compound, space group, system, theory, computed lowest direct band-gap energy E_dir [eV]
monoclinic InGaBAlAs4, "Pm, no. 6", at the lattice parameters of InGaBAlP4, HSE12s, 0.729